{"compound": "Ge(100)-p(2×2) with tilted dimers and no adsorbates", "system": "reaction Ta(NMe2)5 → Ta(NMe2)4* + NMe2* (dissociative adsorption), cell cross-section 1.28 nm² parallel to the surface", "method": "r2SCAN+rVV10", "remark": "this method missed its lab check on barriers", "transition-state energy relative to the adsorbed state [eV]": 0.48, "TS energy vs. separated reactants [eV]": -0.90, "E_a,rev [eV]": 1.01, "energetic span δE, max(E_j − E_i) with state j after state i [eV]": 0.48}
{"compound": "amorphous In-Ga-Zn oxide (In:Ga:Zn = 3:1:2)", "system": "O atom (bonded to 3 In and 1 Zn; 3.80 Å from the defect) at an O vacancy with one H 3.6 Å away (charge -1; as H on metal; the missing O was bonded to 3 In and 1 Ga; the metals nearest to the vacant site are Zn at 1.5 Å, Ga at 1.6 Å, In at 2.5 Å, Zn at 2.8 Å and Zn at 3.5 Å)", "method": "HSE06 on r2SCAN geometries", "remark": "such values missed their lab check; a learned potential made the glass; it may ionize in a larger cell; metals trap two of the electrons, and in HSE06 such forms are almost never as stable as charge +1", "¹⁷O quadrupole coupling C_Q (eQV_zz/h) [MHz]": 1.23}
{"compound": "aqueous conversion of [Y(C2H4NO2)(OH)(H2O)5]⁺ (square antiprismatic, singlet, ligand bound by 1 amine N and 1 carboxyl O) to [Y(C2H4NO2)(OH)(H2O)6]⁺ (square antiprismatic, singlet, ligand bound by 1 carboxyl O)", "system": "balanced by liquid water; ligand, in any protonation state: glycinate", "method": "ωB97M-V/SMD//B3LYP-D4 with 12 explicit outer waters and a learned potential's vibrations", "remark": "not checked against measurements; unsure by about 10 kJ/mol", "Gibbs energy change under standard-state conditions at 25 °C [kJ mol⁻¹]": 9.0}
{"compound": "GaN(10-10), with one NH2 on each top Ga and one H on each top N, after replacing 6.1 NH2 per nm² by Br", "system": "0.99 nm² cell", "method": "r2SCAN+rVV10", "HOMO level of the slab's upper half relative to vacuum [eV]": -6.29, "lowest unoccupied eigenvalue of the upper half of the slab, aligned to the vacuum level [eV]": -4.62}
{"compound": "AlAs", "space_group": "F-43m", "system": "in tension along [211], other stresses relaxed", "method": "DFT (r2SCAN)", "separation of the aluminum–arsenic neighbours most extended by the load at 0% applied tensile strain [Å]": 2.457, "separation of the aluminum–arsenic neighbours most extended by the load at 1% applied tensile strain [Å]": 2.468, "separation of the aluminum–arsenic neighbours most extended by the load at 2.5% applied tensile strain [Å]": 2.485, "separation of the aluminum–arsenic neighbours most extended by the load at 5% applied tensile strain [Å]": 2.517, "separation of the aluminum–arsenic neighbours most extended by the load at 7.5% applied tensile strain [Å]": 2.553, "separation of the aluminum–arsenic neighbours most extended by the load at 10% applied tensile strain [Å]": 2.595}
{"compound": "the gas-phase protolysis TaF5 + PH3 → Ta(PH2)F4 + HF", "method": "CCSD(T)//ωB97X-D3(BJ)", "remark": "the same calculation in ωB97M-V missed its lab check on activation energies; the saddle lies below the separated products; its basis overbinds saddles with such heavy atoms, so the barrier is probably too low", "enthalpic barrier at 298 K from infinitely separated reactants along the singlet reaction path [kJ mol⁻¹]": 118.7}
{"compound": "gas-phase abstraction reaction of Al(CH3)2Cl with CF3 to give Al(CH2)(CH3)Cl and CHF3", "method": "transition-state theory with Eckart tunneling on PW6B95-D3(BJ)//ωB97X-D3(BJ)", "log10 rate constant (cm3 molecule-1 s-1, 100 °C, high-P limit)": -18.4, "log10 rate constant (cm3 molecule-1 s-1, 200 °C, high-P limit)": -17.7, "log10 rate constant (cm3 molecule-1 s-1, 300 °C, high-P limit)": -17.2, "log10 rate constant (cm3 molecule-1 s-1, 400 °C, high-P limit)": -16.8}
{"compound": "a-GaZnO (Ga:Zn = 2:1)", "system": "H atom (neighbours Ga at 1.58 Å (which has 3 O); nearest O at 2.79 and 2.84 Å) at an O vacancy holding one H (charge 0; as H on metal; the missing O was bonded to 3 Ga; nearest metals Ga at 2.2 Å, Ga at 2.3 Å, Ga at 2.4 Å, Ga at 2.7 Å and Zn at 3.0 Å)", "method": "LAK on r2SCAN geometries", "remark": "a learned potential made the glass; this form is never the stable one in HSE06", "s-channel spin population in the atom's projector augmented-wave sphere [electrons]": 0.010}